Simulation summary

trigonal SiC [P3m1], S_C (site 2 of 5), substitution level 1/20 / DFT-LDA (remark: doubtful: it includes the strain energy of another functional's geometry) / substitution energy E_sub 2.11 eV
rhombohedral Ni5Sn [R32], Co_Ni (next to 9 Ni and 3 Sn), substitution level 1/20 / HSE06 hybrid DFT (remark: doubtful: it includes the strain energy of another functional's geometry) / substitution energy E_sub -1.18 eV